Computed values

Sn3F8 (space group P21/c, #14) by r²SCAN and r²SCAN+rVV10 → static dielectric constant 15.2
rutile ZnF2 (space group P42/mnm, #136) by r²SCAN → static dielectric constant 7.5
cubic CsSnBr3 (space group Pm-3m) by r²SCAN and r²SCAN+rVV10 → static dielectric constant 61.2
Ba4SbAsO (space group I4mm, #107) by r²SCAN and r²SCAN+rVV10 → static dielectric constant 25.8
Ba2AlH7 (space group C2/c, #15) by r²SCAN → static dielectric constant 11.0
Mg2NiO3 (space group Immm, #71) by PBEsol+U → static dielectric constant 10.8
Sr5(BO3)3F (space group Pnma, #62) by r²SCAN → static dielectric constant 9.9
CsNa2Cl3·2H2O (space group C2/c, #15) by r²SCAN → static dielectric constant 5.9
Ba6BiP3 (space group P21/m, #11) by r²SCAN and r²SCAN+rVV10 → static dielectric constant 16.4
LuCrO4 (space group I4122, #98) by r²SCAN+U and HSE06 → static dielectric constant 15.2
BaAgBSe3 (space group C2/m) by r²SCAN and r²SCAN+rVV10 (remark: has imaginary modes) → static dielectric constant 13.9
BaSn(AsO4)2 (space group C2/m, #12) by r²SCAN → static dielectric constant 12.4